First-principles data

monoclinic HfO2, Ca_Hf–W_Hf, lowest-energy structure taken separately for each charge
functional: HSE06
remark: the supercell may bias an open shell's anisotropy; not checked against measurements
Fermi level above E_V at which the stable charge state changes between 0 and -1, for a hydrostatic volume change of -1.5%: 3.365 eV
Fermi level above E_V at which the stable charge state changes between 0 and -1, for a hydrostatic volume change of +1.5%: 3.312 eV
thermodynamic transition level ε(0/-1) relative to the valence band maximum under -2% biaxial strain in the (001) plane: 3.430 eV
thermodynamic transition level ε(0/-1) relative to the valence band maximum under +2% biaxial strain in the (001) plane: 3.307 eV
CTL (0/-1) referenced to the valence band edge at -1% strain, uniaxial loading along [100]: 3.362 eV
CTL (0/-1) referenced to the valence band edge at +1% strain, uniaxial loading along [100]: 3.300 eV

zinc-blende ZnSe (space group F-43m), V_Se–V_Zn, lowest-energy structure taken separately for each charge
functional: HSE06
remark: not checked against measurements
Fermi level above E_V at which the stable charge state changes between 0 and -2, for a hydrostatic volume change of -1.5%: 2.049 eV
thermodynamic transition level 0/-2 above the valence band edge for -2% biaxial strain on (001), in the most stable defect orientation: 1.976 eV
ε(0/-2) − E_VBM for the lowest-energy orientation under [110] uniaxial stress at -1% strain: 2.085 eV
ε(0/-2) − E_VBM for the lowest-energy orientation under [110] uniaxial stress at +1% strain: 2.174 eV

β-Si3N4 (space group P63/m), Ge_Si–Hf_Si, lowest-energy structure taken separately for each charge
functional: HSE06
remark: the pair may not be bound; its two charges lie on unlike sites or axes; not checked against measurements
Fermi level above E_V at which the stable charge state changes between 0 and -2, for a hydrostatic volume change of -1.5%: 4.379 eV
Fermi level above E_V at which the stable charge state changes between 0 and -2, for a hydrostatic volume change of +1.5%: 4.372 eV
thermodynamic transition level ε(0/-2) relative to the valence band maximum under -2% biaxial strain in the (001) plane: 4.642 eV
thermodynamic transition level ε(0/-2) relative to the valence band maximum under +2% biaxial strain in the (001) plane: 4.100 eV
ε(0/-2) − E_VBM for the lowest-energy orientation under [100] uniaxial stress at -1% strain: 4.389 eV
ε(0/-2) − E_VBM for the lowest-energy orientation under [100] uniaxial stress at +1% strain: 4.322 eV

α-quartz SiO2 (space group P3221), Al on Si's site next to C on Si's site, in its lowest form at each charge
functional: HSE06
remark: the supercell may bias an open shell's anisotropy; not checked against measurements
Fermi level above E_V at which the stable charge state changes between 0 and -1, for a hydrostatic volume change of -1.5%: 2.120 eV
Fermi level above E_V at which the stable charge state changes between 0 and -1, for a hydrostatic volume change of +1.5%: 2.233 eV
thermodynamic transition level ε(0/-1) relative to the valence band maximum under -2% biaxial strain in the (001) plane: 2.035 eV
thermodynamic transition level ε(0/-1) relative to the valence band maximum under +2% biaxial strain in the (001) plane: 2.312 eV
ε(0/-1) − E_VBM for the lowest-energy orientation under [100] uniaxial stress at -1% strain: 2.148 eV
ε(0/-1) − E_VBM for the lowest-energy orientation under [100] uniaxial stress at +1% strain: 2.184 eV

4H-SiC, vanadium-on-Si substitution complexed with a C monovacancy, lowest-energy structure taken separately for each charge
functional: HSE06
remark: the spin is unsure; not checked against measurements
Fermi level above E_V at which the stable charge state changes between +1 and 0, for a hydrostatic volume change of -1.5%: 1.512 eV
Fermi level above E_V at which the stable charge state changes between +1 and 0, for a hydrostatic volume change of +1.5%: 1.560 eV
thermodynamic transition level ε(+1/0) relative to the valence band maximum under -2% biaxial strain in the (001) plane: 1.568 eV
thermodynamic transition level ε(+1/0) relative to the valence band maximum under +2% biaxial strain in the (001) plane: 1.364 eV
ε(+1/0) − E_VBM for the lowest-energy orientation under [100] uniaxial stress at -1% strain: 1.417 eV
ε(+1/0) − E_VBM for the lowest-energy orientation under [100] uniaxial stress at +1% strain: 1.435 eV

rutile GeO2 (space group P42/mnm), Fe_Ge center, lowest-energy structure taken separately for each charge
functional: HSE06
remark: the supercell may bias an open shell's anisotropy; not checked against measurements
Fermi level above E_V at which the stable charge state changes between 0 and -1, for a hydrostatic volume change of -1.5%: 1.456 eV
Fermi level above E_V at which the stable charge state changes between 0 and -1, for a hydrostatic volume change of +1.5%: 1.150 eV
thermodynamic transition level ε(0/-1) relative to the valence band maximum under -2% biaxial strain in the (001) plane: 1.598 eV
thermodynamic transition level ε(0/-1) relative to the valence band maximum under +2% biaxial strain in the (001) plane: 1.060 eV
CTL (0/-1) referenced to the valence band edge at -1% strain, uniaxial loading along [100]: 1.343 eV
CTL (0/-1) referenced to the valence band edge at +1% strain, uniaxial loading along [100]: 1.269 eV

zinc-blende InP, Ga_P center, lowest-energy structure taken separately for each charge
functional: HSE06
remark: the spin is unsure
Fermi level above E_V at which the stable charge state changes between 0 and -1, for a hydrostatic volume change of -1.5%: 0.788 eV
Fermi level above E_V at which the stable charge state changes between 0 and -1, for a hydrostatic volume change of +1.5%: 0.792 eV
thermodynamic transition level 0/-1 above the valence band edge for -2% biaxial strain on (001), in the most stable defect orientation: 0.770 eV
thermodynamic transition level 0/-1 above the valence band edge for +2% biaxial strain on (001), in the most stable defect orientation: 0.634 eV
ε(0/-1) − E_VBM for the lowest-energy orientation under [110] uniaxial stress at -1% strain: 0.704 eV
ε(0/-1) − E_VBM for the lowest-energy orientation under [110] uniaxial stress at +1% strain: 0.778 eV

diamond cubic Si, Te_Si–Te_Si, lowest-energy structure taken separately for each charge
functional: HSE06
Fermi level above E_V at which the stable charge state changes between +2 and +1, for a hydrostatic volume change of -1.5%: 0.794 eV
Fermi level above E_V at which the stable charge state changes between +2 and +1, for a hydrostatic volume change of +1.5%: 0.826 eV
thermodynamic transition level +2/+1 above the valence band edge for -2% biaxial strain on (001), in the most stable defect orientation: 0.642 eV
thermodynamic transition level +2/+1 above the valence band edge for +2% biaxial strain on (001), in the most stable defect orientation: 0.612 eV
ε(+2/+1) − E_VBM for the lowest-energy orientation under [110] uniaxial stress at -1% strain: 0.732 eV
ε(+2/+1) − E_VBM for the lowest-energy orientation under [110] uniaxial stress at +1% strain: 0.783 eV

zinc-blende GaAs, Ga_As–Si_As, lowest-energy structure taken separately for each charge
functional: HSE06
remark: the spin is unsure
Fermi level above E_V at which the stable charge state changes between +1 and 0, for a hydrostatic volume change of -1.5%: 0.088 eV
Fermi level above E_V at which the stable charge state changes between +1 and 0, for a hydrostatic volume change of +1.5%: 0.109 eV
ε(+1/0) − E_VBM for the lowest-energy orientation under [110] uniaxial stress at -1% strain: 0.025 eV
ε(+1/0) − E_VBM for the lowest-energy orientation under [110] uniaxial stress at +1% strain: 0.035 eV

C-type Y2O3, Ge_Y–Ge_Y, lowest-energy structure taken separately for each charge
functional: HSE06
remark: its two charges lie on unlike sites or axes; not checked against measurements
Fermi level above E_V at which the stable charge state changes between +2 and 0, for a hydrostatic volume change of -1.5%: 3.476 eV
Fermi level above E_V at which the stable charge state changes between +2 and 0, for a hydrostatic volume change of +1.5%: 3.276 eV
thermodynamic transition level +2/0 above the valence band edge for -2% biaxial strain on (001), in the most stable defect orientation: 3.521 eV
thermodynamic transition level +2/0 above the valence band edge for +2% biaxial strain on (001), in the most stable defect orientation: 3.248 eV
ε(+2/0) − E_VBM for the lowest-energy orientation under [110] uniaxial stress at -1% strain: 3.401 eV
ε(+2/0) − E_VBM for the lowest-energy orientation under [110] uniaxial stress at +1% strain: 3.369 eV

α-Ge, N_Ge–Sn_Ge, lowest-energy structure taken separately for each charge
functional: HSE06
Fermi level above E_V at which the stable charge state changes between +1 and 0, for a hydrostatic volume change of -1.5%: 0.290 eV
Fermi level above E_V at which the stable charge state changes between +1 and 0, for a hydrostatic volume change of +1.5%: 0.262 eV
thermodynamic transition level +1/0 above the valence band edge for -2% biaxial strain on (001), in the most stable defect orientation: 0.188 eV
thermodynamic transition level +1/0 above the valence band edge for +2% biaxial strain on (001), in the most stable defect orientation: 0.066 eV
ε(+1/0) − E_VBM for the lowest-energy orientation under [110] uniaxial stress at -1% strain: 0.214 eV
ε(+1/0) − E_VBM for the lowest-energy orientation under [110] uniaxial stress at +1% strain: 0.225 eV

c-In2O3, N_O–Si_In, lowest-energy structure taken separately for each charge
functional: HSE06
remark: the supercell may bias an open shell's anisotropy; not checked against measurements
Fermi level above E_V at which the stable charge state changes between +4 and +3, for a hydrostatic volume change of -1.5%: 1.078 eV
Fermi level above E_V at which the stable charge state changes between +4 and +3, for a hydrostatic volume change of +1.5%: 1.401 eV
thermodynamic transition level +4/+3 above the valence band edge for -2% biaxial strain on (001), in the most stable defect orientation: 1.052 eV
thermodynamic transition level +4/+3 above the valence band edge for +2% biaxial strain on (001), in the most stable defect orientation: 1.534 eV
ε(+4/+3) − E_VBM for the lowest-energy orientation under [110] uniaxial stress at -1% strain: 1.179 eV
ε(+4/+3) − E_VBM for the lowest-energy orientation under [110] uniaxial stress at +1% strain: 1.266 eV

cubic Sc2O3, N_O–N_O, lowest-energy structure taken separately for each charge
functional: HSE06
remark: the supercell may bias an open shell's anisotropy; not checked against measurements
Fermi level above E_V at which the stable charge state changes between +3 and +2, for a hydrostatic volume change of -1.5%: 1.647 eV
Fermi level above E_V at which the stable charge state changes between +3 and +2, for a hydrostatic volume change of +1.5%: 1.830 eV
thermodynamic transition level +3/+2 above the valence band edge for -2% biaxial strain on (001), in the most stable defect orientation: 1.501 eV
ε(+3/+2) − E_VBM for the lowest-energy orientation under [110] uniaxial stress at -1% strain: 1.686 eV
ε(+3/+2) − E_VBM for the lowest-energy orientation under [110] uniaxial stress at +1% strain: 1.747 eV

zinc-blende GaP (space group F-43m), Cd_Ga–Mg_Ga, lowest-energy structure taken separately for each charge
functional: HSE06
remark: the pair may not be bound; not checked against measurements
Fermi level above E_V at which the stable charge state changes between -1 and -2, for a hydrostatic volume change of -1.5%: 0.498 eV
Fermi level above E_V at which the stable charge state changes between -1 and -2, for a hydrostatic volume change of +1.5%: 0.490 eV
thermodynamic transition level -1/-2 above the valence band edge for -2% biaxial strain on (001), in the most stable defect orientation: 0.500 eV
thermodynamic transition level -1/-2 above the valence band edge for +2% biaxial strain on (001), in the most stable defect orientation: 0.397 eV
ε(-1/-2) − E_VBM for the lowest-energy orientation under [110] uniaxial stress at -1% strain: 0.495 eV
ε(-1/-2) − E_VBM for the lowest-energy orientation under [110] uniaxial stress at +1% strain: 0.475 eV

fluorite CaF2, F_i–F_i, lowest-energy structure taken separately for each charge
functional: HSE06
remark: the spin is unsure; the supercell may bias an open shell's anisotropy; not checked against measurements
Fermi level above E_V at which the stable charge state changes between +1 and 0, for a hydrostatic volume change of -1.5%: 1.019 eV
Fermi level above E_V at which the stable charge state changes between +1 and 0, for a hydrostatic volume change of +1.5%: 1.079 eV
thermodynamic transition level +1/0 above the valence band edge for -2% biaxial strain on (001), in the most stable defect orientation: 0.888 eV
thermodynamic transition level +1/0 above the valence band edge for +2% biaxial strain on (001), in the most stable defect orientation: 0.982 eV
ε(+1/0) − E_VBM for the lowest-energy orientation under [110] uniaxial stress at -1% strain: 1.028 eV
ε(+1/0) − E_VBM for the lowest-energy orientation under [110] uniaxial stress at +1% strain: 1.030 eV

Si2N2O (space group Cmc21), B on Si's site next to N on O's site, in its lowest form at each charge
functional: HSE06
remark: the supercell may bias an open shell's anisotropy; not checked against measurements
Fermi level above E_V at which the stable charge state changes between +1 and 0, for a hydrostatic volume change of -1.5%: 0.826 eV
Fermi level above E_V at which the stable charge state changes between +1 and 0, for a hydrostatic volume change of +1.5%: 0.929 eV
thermodynamic transition level ε(+1/0) relative to the valence band maximum under -2% biaxial strain in the (001) plane: 0.803 eV
thermodynamic transition level ε(+1/0) relative to the valence band maximum under +2% biaxial strain in the (001) plane: 1.139 eV
CTL (+1/0) referenced to the valence band edge at -1% strain, uniaxial loading along [100]: 0.857 eV
CTL (+1/0) referenced to the valence band edge at +1% strain, uniaxial loading along [100]: 0.894 eV

ordered Hf0.5Zr0.5O2 (space group Pc), Ta_Hf–O_i, alloy with ordered site occupancies, energetically preferred defect structure taken separately for each charge
functional: HSE06
remark: not checked against measurements
Fermi level above E_V at which the stable charge state changes between +1 and -1, for a hydrostatic volume change of -1.5%: 2.130 eV
Fermi level above E_V at which the stable charge state changes between +1 and -1, for a hydrostatic volume change of +1.5%: 2.153 eV
thermodynamic transition level ε(+1/-1) relative to the valence band maximum under +2% biaxial strain in the (001) plane: 2.162 eV
CTL (+1/-1) referenced to the valence band edge at -1% strain, uniaxial loading along [100]: 2.099 eV
CTL (+1/-1) referenced to the valence band edge at +1% strain, uniaxial loading along [100]: 2.175 eV

periclase (MgO), Re_Mg center, lowest-energy structure taken separately for each charge
functional: HSE06
remark: the supercell may bias an open shell's anisotropy; not checked against measurements
Fermi level above E_V at which the stable charge state changes between +1 and 0, for a hydrostatic volume change of -1.5%: 4.613 eV
Fermi level above E_V at which the stable charge state changes between +1 and 0, for a hydrostatic volume change of +1.5%: 4.619 eV
thermodynamic transition level +1/0 above the valence band edge for -2% biaxial strain on (001), in the most stable defect orientation: 4.541 eV
thermodynamic transition level +1/0 above the valence band edge for +2% biaxial strain on (001), in the most stable defect orientation: 4.616 eV
ε(+1/0) − E_VBM for the lowest-energy orientation under [110] uniaxial stress at -1% strain: 4.576 eV
ε(+1/0) − E_VBM for the lowest-energy orientation under [110] uniaxial stress at +1% strain: 4.575 eV